| compound | case | theory | force on oxygen directed back towards the surface at 56.26 fs [eV/Å] | force on oxygen directed back towards the surface at 69.23 fs [eV/Å] |
|---|---|---|---|---|
| clean Al(110) surface after addition of 2.2 O/nm² | recoil ejection of O from the surface, single trajectory, topmost O bonded to 3 Al atoms of the slab and given 9.691 eV of kinetic energy along the outward normal, 0.90 nm² supercell, T = 0 K | r²SCAN molecular dynamics | 0.44 | 0.23 |